First-principles data

Formula & Case & Theory & Remark & O K-edge absorption onset at a cross section of 0.25 Mb [eV] & O K-edge XAS centroid (528–548 eV) [eV] & Oxygen K-edge absorption peak energy (1st of 4 peaks) [eV] & Energy of the 2nd of 4 peaks in the O K-edge XANES [eV] & O K-edge XANES peak position (peak 3 of 4) [eV] & Photon energy of the 4th of 4 absorption maxima at the oxygen K edge [eV] \\
\hline
amorphous 4:2:3 indium-gallium-zinc oxide & O atom (neighbours Ga at 1.89 Å (which has 5 O), Zn at 2.08 Å (5 O), In at 2.10 Å (6 O), In at 2.26 Å (6 O)), non-defective cell, melt-quench realization 4, spectrum broadened by 1 eV, photon energies calibrated using the experimental ZnO peak & r²SCAN with a full core hole & such values missed their lab check; a learned potential made the glass & 532.00 & 538.98 & 534.0 & 537.8 & 539.7 & 546.8 \\